Computed values

GFN1-xTB (tight binding) gives a 2D form of WSe2 (biaxial strain ε∥ = +0.5%) an electron effective mass of 0.46 mₑ.
DFT-PBEsol predicts that baddeleyite-type NbNO (P21/c) (remark: doubtful) has a hole effective mass (harmonic mean over directions) of 1.218 mₑ.